DFT results

rVV10 run on ZrPt2S2Se4 (space group P3m1) finished: heat of formation = -0.75 eV per atom
DFT (r2SCAN) run on BaInTeO6 (space group P312) finished: heat of formation = -1.69 eV per atom